According to r2SCAN+rVV10, La₂SiN₂S₂ (P1̄, No. 2) has a heat of formation of -1.9 eV/atom.
At the r2SCAN+rVV10 level, FeBi (P1̄, No. 2) shows a heat of formation of 0.1 eV/atom.